{"formula": "a Si dangling bond (backed by three Si) near the interface of SiO2 on Si(001)", "case": "0.7 Å into the Si from interface 2, total charge 0, reaction: Si• + H2 → Si-H + H", "xc": "HISS + transition-state theory with a kT/h prefactor", "remark": "one path at one site in one model; the released atom ends up bonded, not free; an end point may not be fully relaxed; more than one step, with one saddle converged; the same calculation in HSE06 missed its lab check", "log10 kf (kf in s⁻¹, ZPE-corrected) at 125 °C": -0.1, "log10 kf (kf in s⁻¹, ZPE-corrected) at 400 °C": 5.5}
{"formula": "host Hf-O bond close to the interface of an amorphous HfO2 film on amorphous In3GaZn2O8", "case": "0.8 Å into the amorphous HfO2 from interface 1, total charge 0, reaction: Hf-O + H2 → Hf-H + H-O", "xc": "HISS + transition-state theory with a kT/h prefactor", "remark": "one path at one site in one model; not checked against measurements", "log10 kf (kf in s⁻¹, ZPE-corrected) at 125 °C": 6.2, "log10 kf (kf in s⁻¹, ZPE-corrected) at 400 °C": 9.2, "decadic logarithm of the ZPVE-corrected rate constant of the reverse reaction in s⁻¹ at 125 °C": 8.1, "decadic logarithm of the ZPVE-corrected rate constant of the reverse reaction in s⁻¹ at 400 °C": 10.3}
{"formula": "defect-free O site near the all-amorphous interface of SiO2 on InGaZnO4, atomistic model 2", "case": "4.2 Å into the amorphous InGaZnO4 from interface 1, total charge +1, reaction: O-H → H on another O, sought towards the channel's middle", "xc": "r2SCAN + transition-state theory with a kT/h prefactor", "remark": "one path at one site in one model; an end point may not be fully relaxed; more than one step, with one saddle converged; not checked against measurements", "log10 kf (kf in s⁻¹, ZPE-corrected) at 125 °C": 9.8, "log10 kf (kf in s⁻¹, ZPE-corrected) at 400 °C": 11.3, "decadic logarithm of the ZPVE-corrected rate constant of the reverse reaction in s⁻¹ at 125 °C": -0.2, "decadic logarithm of the ZPVE-corrected rate constant of the reverse reaction in s⁻¹ at 400 °C": 5.4}
{"formula": "Si dangling bond bonded to two Si atoms and one Ge atom near the interface of a HfO2/SiO2 gate stack on strained Si0.75Ge0.25(001), Si0.75Ge0.25 at the in-plane lattice constant of Si", "case": "0.4 Å into the Si0.75Ge0.25 from interface 1, the upper (001) face of Si0.75Ge0.25 against SiO2, total charge 0, reaction: Si• + H2O → Si-OH + H", "xc": "r2SCAN+rVV10 + transition-state theory with a kT/h prefactor", "remark": "one path at one site in one model; the released atom ends up bonded, not free; an end point may not be fully relaxed; the start differs between HSE06 and r2SCAN; not checked against measurements", "log10 kf (kf in s⁻¹, ZPE-corrected) at 125 °C": 4.7, "log10 kf (kf in s⁻¹, ZPE-corrected) at 400 °C": 8.3}